Computed values

Compound & Symmetry & Functional & Electron effective mass [m_e] \\
\hline
Ag2CdGeSe2Te2 & Fmm2 & HSE12s & 0.09 \\